PBE+D3 run on 1T-SnSe2 (P-3m1), sheet, 3 layers finished: electron affinity = 5.25 eV; vs experiment: SnSe2 (P-3m1): electron affinity = 5.18 eV (n-type)
PBE+U run on HfZrO4 (I-4m2) finished: volume = 14.4 Å³/atom
MACE-MPA-0 (machine-learned potential) run on TaAlMg2O6 (#225) finished: highest zone-centre vibration of the computed cell = 928.8 cm⁻¹
optB88-vdW run on AuPtLa2 (#38) finished: formation energy = -1.04 eV/atom
DFT-LDA run on SnCu2Ag (#187) finished: lowest optical phonon at the zone centre (negative if imaginary) = 89.40 cm⁻¹
r2SCAN+rVV10 run on (001) Cu3Ni2 surface (#12), slab thickness = 4.0 Å finished: calculated band gap = 0.00 eV
DFT (PBE) run on Zn4SSe2Te (#156) finished: lattice constant a = 4.081 Å, lattice constant c = 13.40 Å
DFT (PBE) run on IrPt2PdSi4 (Pm), Al substituting for Si (site 4 of 4), 12.5% Al finished: density of states within about 0.4 eV of the Fermi level = 0.234 states/eV per atom
DFT (PBE) run on bcc Tl (remark: doubtful) finished: density of states within about 0.2 eV of the Fermi level = 0.481 states/eV per atom
DFT (PBEsol) run on (11-20) MoTiN2 surface (#187), slab thickness = 4.3 Å finished: density of states within about 0.2 eV of the Fermi level = 0.692 states/eV per atom
RPBE run on (110) zinc-blende HgSe surface (#216), slab thickness = 6.6 Å finished: electron affinity = 4.45 eV
DFT (PBE) run on (110) zinc-blende AlAs surface (#216), slab thickness = 4.0 Å finished: electron affinity = 3.70 eV; vs experiment: AlAs (F-43m): electron affinity = 3.5 eV (approximate value)
DFT-LDA run on chalcopyrite ZnGeP2 (#122), neutral phosphorus vacancy, relative to the pure elements, supercell of 32 atoms (remark: doubtful: it includes the strain energy of another functional's geometry) finished: formation energy = 2.28 eV
HSE06@PBE run on H5As3O10 (#2), neutral hydrogen vacancy (site 1 of 3), 36-site supercell finished: calculated widest gap near the Fermi level = 3.067 eV, calculated gap between filled and empty levels = 2.218 eV, net spin moment of the cell = 1 μB, largest spin moment on one atom = 0.420 μB
PET-MAD-S 1.6 (machine-learned potential) run on Ga2In3P3As2 (#8) finished: elastic Debye temperature = 303.6 K
TPSS run on VTa2C3 (#139), niobium on the tantalum site, with 25% niobium (remark: doubtful: the k-mesh, or the interpolation on it, may be too coarse) finished: density of states within about 0.4 eV of the Fermi level = 0.448 states/eV per atom
r2SCAN meta-GGA run on ZrHf2C3 (#164), chlorine on the carbon site (next to 3 Hf and 3 Zr), 1 in every 12 substituted finished: density of states within about 0.4 eV of the Fermi level = 0.166 states/eV per atom
PET-OMat-S (machine-learned potential) run on (10-10) wurtzite GaP surface, slab thickness = 10.0 Å finished: surface energy = 0.64 J/m2; vs experiment: GaP (F-43m): surface energy = 2.6 J/m² (single crystal, (100) face, indentation bend fracture)
DFT (PBE) run on (101) Zr2Si surface (#140), slab thickness = 10.3 Å finished: density of states within about 0.2 eV of the Fermi level = 0.777 states/eV per atom
PET-MAD-S 1.6 (machine-learned potential) run on Au3NaK2Sb2 (#166) (remark: doubtful: the cell and its end members may not have kept one structure) finished: energy of mixing from K3Au3Sb2 and Na3Au3Sb2 in the R-3m structure = 49.37 meV/atom
PET-OMat-S+D3(BJ) (machine-learned potential) run on ZrHf2S2Se4, niobium on the hafnium site (next to 1 S and 5 Se) in a sheet, 1 in every 6 substituted finished: substitution energy = 2.07 eV
PBE+D3 run on Ge2Si4C (#8) finished: density of states within about 0.4 eV of the Fermi level = 0.061 states/eV per atom
revPBE run on (110) Cu2Co surface (#139), slab thickness = 3.5 Å finished: work function = 4.42 eV
DFT (PBEsol) run on (11-20) VTaC surface (#156), slab thickness = 4.5 Å finished: density of states within about 0.2 eV of the Fermi level = 0.926 states/eV per atom
DFT (PBE) run on rock-salt ZrN (#225) finished: lattice constant a = 4.595 Å, density = 7.205 g/cm³, mean distance to the nearest neighbour = 2.297 Å, mean distance from Zr to its 6 nearest neighbours = 2.297 Å; vs experiment: a = 4.578 Å (fcc), density = 7.35 g/cm³ (cubic, theoretical density)
DFT-LDA run on 1T-Nb2CS2 (P-3m1), sheet, 3 layers finished: work function = 5.79 eV
HSE06@PBE run on Zn5S3Se2 (Cm), neutral S vacancy (site 3 of 3), 30-atom cell finished: calculated widest gap near the Fermi level = 2.271 eV, calculated gap between filled and empty levels = 2.271 eV
rigid-ion Morse (force field) run on (100) AlCuO2 surface (#33), slab thickness = 5.2 Å finished: surface energy = 2.11 J/m2
DFT (PBE) run on AlYIn2N4 (#156), neutral indium vacancy (site 2 of 2), 32-atom supercell, +1.5% in-plane biaxial strain, (0001)-oriented in the ordered crystal's frame finished: net spin moment of the cell = 3.001 μB
DFT (PBEsol) run on Sn3TiS4Te2Se2 (#8) (remark: doubtful) finished: mean distance from Te to its 4 nearest neighbours = 2.984 Å
DFT (PBE) run on NbTaN2 (#25), phosphorus on the nitrogen site (next to 2 Nb and 4 Ta), 1 in every 16 substituted (remark: doubtful: it includes the strain energy of another functional's geometry) finished: substitution energy = 2.68 eV
DFT (PBEsol) run on Cs2AgAuO2 (Fmmm) finished: mean electron effective mass = 0.34 m_e